compound  system  method  shortest Bi–F bond length, q = +2 [angstrom]  off-center displacement of Bi (charge state +2) [angstrom]  shortest Bi–F bond length, q = +1 [angstrom]  off-center displacement of Bi (charge state +1) [angstrom]  shortest Bi–F bond length, q = 0 [angstrom]  off-center displacement of Bi (charge state 0) [angstrom]
rhombohedral AlF3  bismuth incorporated on the aluminum sublattice  DD-RSH-CAM  1.92  0.00  2.03  0.00  2.15  0.02